{"formula": "Sc2InN3 (010)", "sg": "Immm", "case": "4.5 Å thick layer", "xc": "DFT-PBEsol", "ionization potential [eV]": 4.2}